Computed values

* strontium rhodium iridium arsenide Sr2Rh3IrAs4 (P-4m2, #115): DFT-r2SCAN nearest neighbours (Rh–As) 2.46 Å, nearest neighbours (Ir–As) 2.54 Å, nearest neighbours (Sr–As) 3.26 Å
* titanium aluminum germanide Ti6AlGe3 (Cmcm, #63): DFT-r2SCAN nearest neighbours (Al–Ge) 2.49 Å, nearest neighbours (Ti–Ge) 2.56 Å
* intermetallic MgPt2Au8 (C2/m, #12): DFT-r2SCAN nearest neighbours (Pt–Au) 2.83 Å, nearest neighbours (Au–Au) 2.85 Å, nearest neighbours (Mg–Au) 2.86 Å
* C26H32CaN2O14P2 (P-1): r²SCAN+rVV10 nearest neighbours (Ca–O) 2.29 Å
* thallium zirconium telluride Tl2ZrTe3 (P2_1/m, #11): r²SCAN+rVV10 nearest neighbours (Zr–Te) 2.81 Å, nearest neighbours (Tl–Te) 3.26 Å
* bismuth manganese platinum oxide BiMn2PtO8 (Cmmm, #65): r²SCAN+U nearest neighbours (Mn–O) 1.91 Å, nearest neighbours (Pt–O) 1.99 Å, nearest neighbours (Bi–O) 2.09 Å
* calcium manganese nitride CaMnN3 (Cmcm, #63): DFT-r2SCAN nearest neighbours (N–N) 1.25 Å, nearest neighbours (Mn–N) 1.76 Å, nearest neighbours (Ca–N) 2.46 Å
* thallium indium plutonium iodide TlIn2PuI6 (R3, #146): r²SCAN+rVV10 nearest neighbours (Pu–I) 3.09 Å, nearest neighbours (Tl–I) 3.40 Å, nearest neighbours (In–I) 3.42 Å
* potassium sodium cobalt fluoride K2NaCo2F7 (C2, #5): r²SCAN+U nearest neighbours (Co–F) 2.02 Å, nearest neighbours (Na–F) 2.42 Å, nearest neighbours (K–F) 2.61 Å
* europium nickel boride Eu3Ni13B2 (P6/mmm, #191): DFT-r2SCAN nearest neighbours (Ni–B) 2.02 Å, nearest neighbours (Ni–Ni) 2.42 Å, nearest neighbours (Eu–Ni) 2.88 Å
* lanthanum iridium copper germanide La2Ir4CuGe3 (P-4m2, #115): DFT-r2SCAN nearest neighbours (Ir–Ge) 2.47 Å, nearest neighbours (Ir–Cu) 2.52 Å, nearest neighbours (La–Ir) 3.20 Å
* intermetallic Ba4AgSn (C2/c, #15): DFT-r2SCAN nearest neighbours (Ba–Ag) 3.35 Å, nearest neighbours (Ba–Sn) 3.61 Å